Calculated properties

1. α-cristobalite SiO2(101) with 4.9 single silanols per nm², band of the O-H stretch of weakly hydrogen-bonded OH bonded to Si (3 modes per cell) at the reacting site after the step O-MoCl4* + BEt3 → O-MoEtCl3* + BEt2Cl (earlier: MoCl5 binds at O-H and loses Cl as HCl), 1.6 nm² cell: r2SCAN+rVV10 (remark: the product may have lower forms) mean length of the stretching bonds 0.965 Å, Cartesian force constant between the bond's two atoms (along the bond) 48.1 eV/Å², hydrogen-bond length from H to Cl or O 2.55 Å